| formula | symmetry | case | functional | remark | electron effective mass m* [m₀] | experimental value |
|---|---|---|---|---|---|---|
| SnWO5 | Pm | - | PBE | doubtful | 0.65 | - |
| CaMgNH | I41md | - | PBE+D3(BJ) | - | 0.80 | - |
| Cd6HgTe7 | R3m | - | PBE | doubtful: the gap is so narrow that the bands may be inverted | 0.03 | - |
| germanium diiodide | - | atomically thin sheet | WC | - | 0.23 | - |
| Li8SrMgB4O12 | P2/m, No. 10 | - | PBE | - | 0.58 | - |
| wurtzite gallium phosphide | P63mc, No. 186 | under biaxial strain of +0.8% in the (10-10) plane | PBEsol | doubtful | 0.18 | unstrained GaP (F-43m): electron mass = 0.254 m_e |
| Sn2ZrTiO6 | Amm2 | - | PBE | - | 0.33 | - |
| Sr2HgB2O6 | R-3m | -1% biaxial strain in the (0001) plane | r2SCAN | - | 0.38 | - |
| 21R-silicon carbide | - | under biaxial strain of +2% in the (0001) plane | RPBE | - | 0.43 | unstrained SiC (phase not stated): electron mass = 0.6 m_e |
| InAlP2 | P3m1 | - | PBE | doubtful | 0.14 | - |
| BST50 | Pmm2, No. 25 | under 3 GPa pressure | PBEsol | - | 0.56 | - |
| K3Na3Li6As4 | Cm, No. 8 | - | PBEsol | - | 0.14 | - |